Computed values

r²SCAN run on Pd3B in P6322, hexagonal finished: n(Pd 4d) per atom summed over filled states = 9.2, centre of gravity of the occupied Pd 4d states with respect to the Fermi energy = -3.11 eV, n(B 2p) per atom summed over filled states = 2.3, centre of gravity of the occupied B 2p states with respect to the Fermi energy = -4.90 eV
r²SCAN run on Hf3Zr3FeTe2 in P-62m, hexagonal finished: shear modulus of elasticity = 64.3 GPa, Young's modulus E = 164 GPa, Poisson ratio (ν) = 0.27, mass density = 9.88 g/cm³, bulk modulus of elasticity = 121 GPa, universal anisotropy index A^U = 0.29
r2SCAN with spin–orbit coupling run on Ba2RuIrO6 in R-3m finished: magnetocrystalline anisotropy K = -2.47 MJ/m³, magnetic anisotropy energy (MAE) = -2.1 meV per magnetic atom
r2SCAN+U+rVV10 run on CsMo3I3Cl4 in P-31c finished: hole effective mass in the ab plane = 9.0 m0, hole mass parallel to the c-axis = 4.3 m0
r²SCAN run on Ca2Rh4PtSb3 in P-4m2 finished: ε_2 at 3 eV excluding the intraband (Drude) term = 8.6, ε_2 at 5 eV excluding the intraband (Drude) term = 6.5
r2SCAN+rVV10 run on C14H6BiClN2O4 in P-1, triclinic finished: energy separation between the two highest valence bands = 0.03 eV
r²SCAN run on CaFe6Ge6 in P6/mmm finished: CIELAB lightness = 76, CIELAB a* = 0.00, color parameter b* = 2, colour coordinate C* (CIELAB) = 2
r²SCAN run on ErNi4Au in F-43m, cubic finished: 11 component of the elastic stiffness tensor in Voigt notation = 257 GPa, 12 component of the elastic stiffness tensor in Voigt notation = 122 GPa, 44 component of the elastic stiffness tensor in Voigt notation = 81.6 GPa
r²SCAN run on Co3Zn2Ge in C2/m, monoclinic finished: B_0 = 155 GPa
r²SCAN run on Mg2RhIn3 in P63/mmc, hexagonal finished: (ρλ)_max (worst transport axis) = 16.1 ×10⁻¹⁶ Ω m²
r2SCAN+U run on Rb2CoPdCl6 in R-3m, rhombohedral finished: E_VBM − E_VBM(opposite spin) = 0.43 eV, fully spin-polarised energy range at the bottom of the conduction band = 2.00 eV
r²SCAN run on YAu2Zn3 in P6/mmm, hexagonal finished: ε_2 at 3 eV excluding the intraband (Drude) term = 12, ε_2 at 5 eV excluding the intraband (Drude) term = 8.2